Computed values

Ba2GaAsTe5 (Cmc21) / r2SCAN+rVV10 / energy of formation: -1.05 eV/atom
NdB3O6 (C2/c) / r²SCAN / energy of formation: -2.96 eV/atom
Cr1 Gd1 O6 Ru1 (No. 9) / r2SCAN+U / energy of formation: -2.24 eV/atom
Y2Rh5P2 (P4/mmm) / r²SCAN / energy of formation: -1.07 eV/atom
Fe2 Pd9 Rh1 (No. 123) / r²SCAN / energy of formation: -0.08 eV/atom
CuAlZrS4 (Imma) / r²SCAN / energy of formation: -1.28 eV/atom
Co1 Nb1 Ti1 (No. 63) / r²SCAN / energy of formation: -0.17 eV/atom
Ag5CuBr8 (I-4) / r2SCAN+rVV10 / energy of formation: -0.38 eV/atom
Ga3 Rh1 Sr1 (No. 107) / r²SCAN / energy of formation: -0.59 eV/atom
Hf4CN2 (C2/m) / r²SCAN / energy of formation: -1.38 eV/atom
Mg1 Pt8 Y3 (No. 160) / r²SCAN / energy of formation: -1.07 eV/atom
Fe1 Ir1 Zr2 (No. 123) / r²SCAN / energy of formation: -0.53 eV/atom
C1 V2 Zn1 (No. 160) / r²SCAN / energy of formation: -0.41 eV/atom
Ir2 La1 P1 (No. 180) / r²SCAN / energy of formation: -1.09 eV/atom
Ce1 Fe1 S3 Tl1 (No. 63) / r2SCAN+rVV10 / energy of formation: -1.25 eV/atom
Ce4 Cl2 O1 S4 (No. 36) / r²SCAN / energy of formation: -2.71 eV/atom